| formula | symmetry | system | functional | remark | result |
|---|---|---|---|---|---|
| H_i in a-Ga-Zn-O (Ga:Zn = 1:1) | - | 162-atom model no. 1 | HISS + transition-state theory with r²SCAN prefactors | a learned potential made the glass; the activation energy is too high, to judge by measurements | activation energy of the defect's diffusivity (charge +1, 100 to 400 °C) 1.50 eV; log10 of the diffusivity's Arrhenius prefactor in cm²/s (charge +1, 100 to 400 °C) -0.3 |
| NiCl<sub>2</sub>(10-14) + 1 NiCl<sub>2</sub> unit | - | reaction Ni* + 2 Cl* + CO(g) → NiCl2(CO)(g) at the added Ni atom (originally bonded to 4 Cl), cell area 1.44 nm² | ωB97M-V//r²SCAN+rVV10 | not checked against measurements; another spin state is close in energy | overall reaction energy per atom removed 1.08 eV |
| manganese at the Σ7 (321)[-111] symmetric tilt grain boundary in fcc copper | - | one segregated atom for every 0.96 nm² of boundary | RPBE | only its sign in r2SCAN was checked against measurements | Rice-Wang change in the work of separation per solute atom (negative if embrittling) (solute left where the cleavage finds it) 0.29 eV |
| pre-reactive complex in the gas-phase reaction of HfI<sub>4</sub> with SiH(OSiH<sub>3</sub>)<sub>3</sub> to give HfHI<sub>3</sub> and SiI(OSiH<sub>3</sub>)<sub>3</sub> | - | singlet; second reactant: a molecular model of a hydride; surface modeled: silica | ωB97X-D3(BJ) | - | Si-I distance (bond that the reaction forms) 3.64 Å; Si-I Mayer bond order (bond that the reaction forms) 0.03 |
| Si(100)-(2×1), with one H on each dimer atom, carrying the product of Si-H* + MoCl5 → Si-MoCl4* + HCl | - | H2 adsorbed, supercell area of 1.18 nm² | r²SCAN+rVV10 | not checked against measurements | molecular adsorption energy (negative if bound) -0.03 eV |
| anatase TiO<sub>2</sub> co-doped with 1 P on Ti and 1 N on O sites per 8 formula units | - | lowest-energy arrangement identified, zero stress, space group P1, ideal anatase setting with a ≤ b, monodomain, clamped (constant-strain) response at 0 K | GGA-PBEsol | the same calculation in r2SCAN+rVV10 missed its lab check; the field probably drives it into or near another form; the cell is polar, so this may be a frozen ferroelectric's response | permittivity between fields of ±1 MV/cm (along b) 68.0; polarization induced by 1 MV/cm (along b, in the stiffer sense) 3.85 μC/cm²; energy density stored at 1 MV/cm (along b, in the stiffer sense) 1.84 J/cm³; polarization induced by 1 MV/cm (along b, in the softer sense) 8.02 μC/cm²; energy density stored at 1 MV/cm (along b, in the softer sense) 4.54 J/cm³ |
| wurtzite-structure (B4) CoO(0001) with 5.7 bridging OH per nm², standing in for the native oxide of cobalt | - | butylphosphonic acid adsorbed, cell footprint 1.40 nm², gas pressure set to 10 Pa | transition-state theory on r²SCAN+rVV10 | not checked against measurements | log10 of the equilibrium fractional coverage by the intact molecule, ignoring reactions (250 °C) 0.0 |
| Al<sub>2</sub>Sc | No. 227 | Sc-rich by 0.2 at.% | PBEsol + dilute-defect thermodynamics | the same calculation in r2SCAN missed its lab check on diffusion in compounds | effective activation energy at 300 °C of diffusion by the Al vacancy, formation plus migration 1.51 eV; effective activation energy at 300 °C of diffusion by the Sc vacancy, formation plus migration 3.96 eV; effective activation energy at 300 °C of diffusion by the Al antisite-vacancy pair, formation plus migration 7.03 eV; effective activation energy at 300 °C of diffusion by the Sc antisite-vacancy pair, formation plus migration 1.54 eV; effective activation energy at 300 °C of diffusion by the divacancy, formation plus migration 4.70 eV |
| amorphous SiO<sub>2</sub> with a free OH density of 1.4 nm⁻² | - | etch step (*O)3SiF + HF(g) → (*O)2SiF2 + *OH (HF breaking the Si-O back bond, with a neighbouring group of the surface as the proton's relay), site: Si, initial bonds: F 1.58 Å, O 1.62 Å, O 1.64 Å, O 1.66 Å, bond broken: 1.62 Å, cell area: 1.45 nm² | rev-vdW-DF2//r²SCAN+rVV10 | not checked against measurements; one patch of a glass that a learned potential made; one site of one small amorphous model; the surface is metastable, as it has a lower form | adsorption energy before reaction (negative if bound) -0.39 eV; reaction energy (from the separated reactants to the product) -0.99 eV |
| HF<sub>2</sub>⁻-mediated Ge–Si bond scission in the SiGe model cluster Ge(SiH<sub>3</sub>)(OH)<sub>2</sub>-SiH<sub>3</sub> in water | - | microsolvated by 2 extra waters, 1 mol/L etchant, associative route | ωB97M-V/SMD//B3LYP-D4 | this method missed its lab check; ωB97M-V's barriers for Ge and SiGe are far above those from measured etch rates | Gibbs energy barrier at 25 °C (largest rise from the reactants or any minimum reached first) 132.0 kJ/mol; log10 of the Eyring rate per bond in s⁻¹ (25 °C, 1 mol/L of etchant) -10.3; log10 of the second-order Eyring rate constant per bond in L mol⁻¹ s⁻¹ (25 °C, dilute limit) -10.3 |
| tmm adsorbed on N-terminated ε-TaN(10-11) | - | tmm: trimethylenemethane | rev-vdW-DF2 | - | shortest bond from adsorbate C to surface Ta 2.34 Å; longest C-C bond length within the adsorbate 1.46 Å |
| elemental ruthenium | No. 194 | ⟨a⟩ edge dislocation on the basal plane, Burgers vector b = 1/3⟨11-20⟩, dislocation line ∥ ⟨1-100⟩, glide plane (0001), periodic dipole array, core–core distance 23 Å | r²SCAN on PBEsol geometries | not checked against measurements | line energy (core and elastic parts) 2.096 eV/Å |
| Al<sub>2</sub>Lu | No. 227 | vacant Al site (VAl) | r²SCAN + dilute-defect thermodynamics with r²SCAN vibrations | this method missed its lab check on diffusion in compounds | log10 of the equilibrium concentration per lattice site at 400 °C (stoichiometric crystal) -11.9; log10 of the equilibrium concentration per lattice site at 400 °C (0.2 at.% excess Al) -14.9; log10 of the equilibrium concentration per lattice site at 400 °C (0.2 at.% excess Lu) -8.9 |
| amorphous organosilicate dielectric (SiCOH) containing one -CH3 group per silicon atom (simulated as Si<sub>22</sub>C<sub>22</sub>O<sub>33</sub>H<sub>66</sub>) | - | reaction Si-O + HBr → Si-Br + H-O of one molecule with one Si-O bond, after reaction at a typical Si–O bond with length 1.63 Å and Si–O–Si angle 148°, attacked Si initially having 3 O and 1 C neighbors, leaving O having 2 Si | r²SCAN+rVV10 | the glass is a bond-switching model | Bader charge of the attacked Si 3.03 e; Bader charge of the leaving O -1.45 e; Bader charge of the molecule's Br -0.70 e; Bader charge of the transferred H 0.63 e |
| gaseous CH2FBr⁻ | - | doublet, in loosely held pieces, anion of: bromofluoromethane | ωB97X-D3(BJ) | - | Hirshfeld spin population on the F atom 0.13; Hirshfeld spin population on the Br atom 0.00 |
| rutile magnesium difluoride | No. 136 | substitutional P impurity at the F site (PF) | r²SCAN | - | distance from the P atom to its nearest neighbour, F (charge +4) 1.60 Å; displacement of the P atom from the lattice site (charge +4) 1.50 Å; distance from the P atom to its nearest neighbour, F (charge +3) 1.63 Å; displacement of the P atom from the lattice site (charge +3) 1.50 Å; distance from the P atom to its nearest neighbour, F (charge +2) 1.70 Å; displacement of the P atom from the lattice site (charge +2) 1.37 Å |
| vacuum-separated Hf<sub>0.5</sub>Zr<sub>0.5</sub>O<sub>2</sub> (100) slab containing 2 cation planes and constructed from the non-centrosymmetric orthorhombic structure (space group Pca2_1) | - | unpassivated surfaces, lateral cell optimized, polar direction c, Hf and Zr ordered in alternate layers, areas and face polarities refer to the film as cut | r²SCAN+rVV10 | not checked against measurements; the film left that phase as it relaxed, and what it became depends on the search | lower principal in-plane strain from the bulk's lattice (positive if tensile) -8.47 %; higher principal in-plane strain from the bulk's lattice (positive if tensile) 9.93 %; energy gained by relaxing the in-plane lattice 452.9 meV per cation |
| wurtzite-type GaN with scandium on 41.7% of the cation sites, segregated to every second (0001) plane | - | zero stress, Ga<sub>28</sub>Sc<sub>20</sub>N<sub>48</sub> supercell, homogeneous polarization switching via the layered hexagonal phase | HSE06 on r²SCAN+rVV10 geometries | - | calculated band gap (at the transition state) 1.8 eV |
| SiH<sub>3</sub>(NiPr<sub>2</sub>)/a-InGaZnO<sub>4</sub>, clean amorphous surface | - | coverage 0.86 per nm², reacted: split into SiC6H16N (on Ga and O) and H (on Zn), 1 Si-H bond opened | ωB97M-V//r²SCAN+rVV10 | not checked against measurements; one small patch, and a learned potential made the glass; other products may be lower | reactive adsorption energy from the gas (negative if exothermic) -3.16 eV |
| ligand redistribution AlCl₃(g) + BH₃(g) → AlHCl₂(g) + BH₂Cl(g) | - | - | r²SCAN-D4//ωB97X-D3(BJ) | not checked against measurements | reaction enthalpy at 298 K 46.1 kJ/mol |
| P42/nmc-phase Hf<sub>0.5</sub>Zr<sub>0.5</sub>O<sub>2</sub> whose cation sites are 9.38% Ca and whose O sites are 4.69% vacant, the vacancies compensating the dopant | - | σ = 0, single SQS configuration, Zr<sub>15</sub>Hf<sub>14</sub>Ca<sub>3</sub>O<sub>61</sub> | r²SCAN+rVV10 | this method missed its lab check; a more distorted form of the stress-free polar phase is lower; the tetragonal cell is distorted, and is tetragonal only on average; nearer to cubic than to tetragonal | energy relative to the polar Pca21 phase -83.2 meV per formula unit |
| monoclinic ZrO<sub>2</sub>, space group P21/c, with Sn substituted on 25% of the cation sublattice | - | σ = 0, single SQS configuration, Zr<sub>24</sub>Sn<sub>8</sub>O<sub>64</sub> | LDA | not checked against measurements | calculated band gap (counting any defect levels) 3.2 eV |
| gaseous NbCl5(NH3) | - | name: amminepentachloroniobium | B2GP-PLYP-D3(BJ)//ωB97X-D3(BJ) | not checked against measurements | vertical ionization energy 10.52 eV; adiabatic ionization energy 9.66 eV; vertical electron affinity 2.42 eV; adiabatic electron affinity 2.77 eV; anion vertical detachment energy 2.97 eV |
| ordered Ge<sub>0.25</sub>Si<sub>0.75</sub> | No. 115 | substitutional Cu impurity at the Ge site (CuGe), ordered alloy | r²SCAN with HSE06 band edges | this method missed its lab check | highest stable charge 0.00 e |